Calculated properties

Calculations on a neutral S atom on C's site in 4H-SiC(11-20) with an adlayer of H (1.07 nm² surface cell) with HSE06-D3(BJ)//r²SCAN+rVV10 (remark: r2SCAN+rVV10 missed its lab check) yield a segregation energy from the fifth atomic layer to the second atomic layer (negative if favourable) of -0.74 eV and a segregation energy from the fifth atomic layer to the third atomic layer (negative if favourable) of -0.02 eV.

Calculations on (111)-oriented bixbyite Y2O3 fluorinated to 3.1 bridging F per nm² and then covered with 2.1 adsorbed HF per nm² (surface unit cell of 1.94 nm²) with rev-vdW-DF2//r²SCAN+rVV10 yield a shift of the vacuum level from the unmodified surface (against the potential deep in the slab) of -0.69 eV.

Calculations on the ligand redistribution HfH2I2(g) + BH3(g) → HfH3I(g) + BH2I(g) with collision-limit rate theory on ωB97M-V//ωB97X-D3(BJ) (remark: not checked against measurements; no saddle was found, and the real rate may be far lower; one step's saddle wasn't found in DFT; the pair may be trapped as a complex) yield a log10 of an upper bound on the reaction probability per collision (100 °C, high-pressure limit) of -17.3, a log10 of an upper bound on the reaction probability per collision (200 °C, high-pressure limit) of -13.5, a log10 of an upper bound on the reaction probability per collision (300 °C, high-pressure limit) of -11.1 and a log10 of an upper bound on the reaction probability per collision (400 °C, high-pressure limit) of -9.3.

Calculations on the band of the C-C stretch of CH bonded to two C and Hf (the lower in wavenumber of 2 such; one mode per cell) at the reacting site after the step O-Hf(C5H5)(NMe2)2* → O-HfH(C5H5)(NMe2)* + MeN=CH2 (earlier: HfCp(NMe2)3 binds at O-H and loses NMe2 as HNMe2) on (101) surface of α-cristobalite SiO2 with 4.9 Q³ silanols/nm² (1.6 nm² supercell) with GGA-PBEsol (remark: not checked against measurements; the product may have lower forms; rough, from few k-points) yield an infrared intensity (per cell, summed over both in-plane directions) of 0.1 km/mol.

Calculations on an O atom (bonded to 3 In; 3.58 Å from the defect) at interstitial H (charge -1; as a hydroxyl; nearest metals Ga at 2.4 Å, In at 2.5 Å, In at 2.7 Å, In at 2.9 Å and In at 3.0 Å) in a-In-Ga-O (cation ratio In:Ga = 2:1) with HSE06 on r²SCAN geometries (remark: such values missed their lab check; a learned potential made the glass; the structure isn't a minimum in HSE06; it may ionize in a larger cell; metals trap two of the electrons, and in HSE06 such forms are almost never as stable as charge +1) yield a quadrupole coupling C_Q of ¹⁷O of 3.12 MHz.

With HSE, we obtain for the Al_{C} defect in 4H-carborundum in #186 (C_k site, net magnetic moment 2 μB when the charge is +3 and 1 μB when it is +2) (remark: the spin is unsure; the same atoms are lower as another defect; from an extrapolated curve; such barriers missed their lab check, and real ones can be far lower) a classical capture barrier from the configuration-coordinate curves (electron capture at charge +3) of 2.11 eV.

Calculations on MoF6(g) + 6 SiH(CH3)3(g) → Mo(s) + 6 SiF(CH3)3(g) + 3 H2(g) with optB88-vdW//rev-vdW-DF2 (remark: this method missed its lab check, putting depositions too far uphill) yield an electronic reaction energy of -6.79 eV, a reaction free energy with each gas at 1 bar (200 °C) of -7.98 eV, a reaction free energy with each gas at 1 bar (300 °C) of -8.21 eV and a reaction free energy with each gas at 1 bar (400 °C) of -8.44 eV.

With DD-r²SCAN, we obtain for Mg_{Si}–Ti_{Si} in β-trisilicon tetranitride (net magnetization 0 μB (q = 0), 1 μB (q = -1), metastable geometry for q = -1) (remark: one vibration describes it poorly; such values missed their lab check) an effective phonon energy (charge 0, along the 0/-1 configuration coordinate) of 91 meV, a Huang Rhys factor (charge -1, from the geometry of charge 0) of 89 and an effective phonon energy (charge -1, along the 0/-1 configuration coordinate) of 37 meV.

With DD-r²SCAN, we obtain for Mg on Zn's site next to a vacancy of Zn in InGaZnO4 in P2/m (with its cations ordered, net spin 1 μB at charge -1 and 0 μB at charge -2) (remark: one charge is never the lowest (negative U); the carrier changes its orbital on the way; such barriers missed their lab check, and real ones can be far lower) a classical capture barrier from the configuration-coordinate curves (electron capture at charge -1) of 0.10 eV, a Marcus capture barrier (electron capture at charge -1) of 0.17 eV and a Marcus capture barrier (hole capture at charge -2) of 0.04 eV.

Calculations on Br_{i} diffusion in wolfram (W) in #223 (Br adjacent to 5 W at the highest saddle of the three-dimensional diffusion path, with host W shifted out of lattice positions) with r²SCAN yield a vibrational energy ħω of Br in the fixed host (lower of two modes across the path) of 32 meV and a vibrational energy ħω of Br in the fixed host (higher of two modes across the path) of 51 meV.

Calculations on the intermediate in the aqueous cleavage of the Si-F bond of Si(OH)3-F by acid hydrolysis with H3O⁺ (2 further explicit waters, etchant at 1 mol/L, associative path; at this point: adduct) with B3LYP-D4/C-PCM yield a Si-F distance (bond to the leaving group) of 1.686 Å.

Calculations on In_{Ga}–Mn_{Ga} in hexagonal gallium(III) nitride (charge +2, spin 1, about C1 symmetry, nucleus: In with 4 N at 2.08 to 2.18 Å, part of the defect, 3.25 Å from the atom with the most spin) with HSE (remark: the isotropic part lacks core polarization) yield a principal ¹¹⁵In hyperfine value (smallest in size) of 42.4 MHz, a principal ¹¹⁵In hyperfine value (middle in size) of 42.7 MHz and a principal ¹¹⁵In hyperfine value (largest in size) of 51.9 MHz.

Calculations on Bi on La's site in hexagonal La2O3 in P-3m1 with G0W0 from r²SCAN + r²SCAN relaxation energies (remark: spin-orbit coupling matters here, and is left out; r2SCAN misplaces the host's 4f levels; the host's gap may be too narrow; not converged with the cell's size; not checked against measurements) yield a transition level above valence band (-2/-4) of 4.30 eV.

With ωB97M-V/SMD//B3LYP-D4, we obtain for the silicon nitride wet-etch step in which aqueous HF with H3PO4 breaks the Si-N bond of the model cluster Si(NH2)3-NHSiH3 (3 extra explicit H2O, [preassociated etchant] = 1 M, associative mechanism) (remark: this method missed its lab check; probably overstates the barrier, as another protonated group would leave first; a deeper minimum may come first, from which it would be higher; ωB97M-V's Si-N barriers are far below those from measured etch rates) a gas-phase electronic part of the Gibbs energy barrier at 25 °C of 204.7 kJ/mol, a continuum solvation part of the Gibbs energy barrier at 25 °C of -149.7 kJ/mol, a zero-point part of the Gibbs energy barrier at 25 °C of -4.3 kJ/mol, a thermal enthalpy part of the Gibbs energy barrier at 25 °C of -1.7 kJ/mol and an entropic (-TΔS) part of the Gibbs energy barrier at 25 °C of 1.7 kJ/mol.

Calculations on Sr on Hf's site next to W on Hf's site in monoclinic HfO2 in P21/c (charge +1, spin 1/2, about C1 symmetry, nucleus: Hf with 7 O at 1.97 to 2.56 Å, 2.08 Å from the atom with the most spin) with DD-PBE0 on HSE06 geometries (remark: this charge is never the stable one) yield a net spin on the atom (in its Voronoi cell) of -0.013 electrons.

Calculations on Nb_{Zr}–Sr_{Zr} in monoclinic zirconium oxide (charge -2, spin 1/2, about C1 symmetry, nucleus: O with 1 Nb at 1.94 Å, 1 Zr at 1.99 Å and 1 Sr at 2.29 Å, 1.94 Å from the atom with the most spin) with PBEsol on HSE06 geometries yield an isotropic ¹⁷O hyperfine coupling a of 1.63 MHz, an axial ¹⁷O hyperfine coupling b (A∥ = a + 2b) of -1.59 MHz, a quadrupole coupling eQVzz/h of ¹⁷O of 2.22 MHz and a net spin on the atom (in its Voronoi cell) of 0.010 electrons.

With r²SCAN, we obtain for Co migration by the vacancy mechanism in NiSi2 in Fm-3m (starting from Co on Si's site and a vacancy of Si, whose lowest pair has Co moved to Ni's site) a Bader charge of Co (in the lowest state) of -1.06 e, a magnetic moment of Co (in the lowest state) of 0 μB, a relaxation volume (in the lowest state) of -18.4 Å³, a shortest Co-Si distance (in the lowest state) of 2.24 Å and a shortest Co-Ni distance (in the lowest state) of 2.54 Å.

Calculations on w-AlN:Y with Y at 33.3% of cation sites ((0001) film, ε_xx = ε_yy = -1%, single SQS cell (Al32Y16N48), lowest unconstrained switching pathway found, 48 f.u. switched) with HSE06 on r²SCAN+rVV10 geometries (remark: not checked against measurements) yield a switching barrier of 17.5 meV per formula unit.

With HSE06 on r²SCAN geometries, we obtain for an O atom (bonded to 2 Ga and 1 Zn at 1.81 to 1.94 Å) (the lower in coupling of 2 such) in a-In–Ga–Zn–O with cation ratio In:Ga:Zn = 1:4:1 (melt-quench model no. 4, without defects) (remark: such values missed their lab check; a learned potential made the glass) a quadrupole coupling C_Q of ¹⁷O of 5.07 MHz.

With DD-r²SCAN, we obtain for the Te_{O} defect in wurtzite zinc(II) oxide (net spin moment: 0 μB for charge +6, 1 μB for charge +5) (remark: the same atoms are lower as another defect; it has rearranged away from the named sites; one charge is never the lowest (negative U); an unsure charge correction; one vibration describes it poorly; the carrier changes its orbital on the way; from an extrapolated curve; such barriers missed their lab check, and real ones can be far lower) a Marcus capture barrier (electron capture at charge +6) of 0.05 eV and a Marcus capture barrier (hole capture at charge +5) of 0.09 eV.

Calculations on the reaction Si2H6* + Cl* → SiH3SiH2* + HCl* on Si-terminated PtSi(011) (axes b < a < c) precovered with 6.3 Cl per nm² (1.58 nm² surface supercell) with RPBE//rev-vdW-DF2 (remark: the barrier may be too high, as the path starts above the reactants' lowest state; the surface itself rearranges; the layer rearranges into a higher form than its reference, and a lower one may exist) yield a reverse activation barrier from the separately adsorbed products of 1.70 eV.

With PBEsol on HSE06 geometries, we obtain for Sn_{Si}–Cu_{i} in diamond cubic elemental silicon (charge 0, spin 1/2, about C2v symmetry, nucleus: Si with 4 Si at 2.36 to 2.39 Å and 1 Cu at 2.44 Å, 2.44 Å from the atom with the most spin, mean of 2 alike) (remark: probably depends on the cell's size; the isotropic part lacks core polarization) an isotropic ²⁹Si hyperfine coupling a of -24.3 MHz and an axial ²⁹Si hyperfine coupling b (A∥ = a + 2b) of 0.09 MHz.

With optB88-vdW//rev-vdW-DF2, we obtain for adsorbed CHCNH2 → adsorbed CHCNH + adsorbed H on θ-CuAl2(101) with Al/Cu termination (remark: not checked against measurements) a reaction energy (each species adsorbed separately) of 0.21 eV.

With PBEsol on HSE06 geometries, we obtain for Hf on Al's site in θ-Al2O3 in C2/m (charge 0, spin 1/2, on the Al site with 6 O at a mean 1.93 Å, about Cs symmetry, nucleus: O with 3 Al at 1.80 to 1.99 Å and 1 Hf at 2.25 Å, 2.25 Å from the atom with the most spin, mean of 2 alike) an isotropic ¹⁷O hyperfine coupling a of -19.3 MHz, an axial ¹⁷O hyperfine coupling b (A∥ = a + 2b) of -1.13 MHz, a quadrupole coupling eQVzz/h of ¹⁷O of 1.19 MHz and a net spin on the atom (in its Voronoi cell) of 0.019 electrons.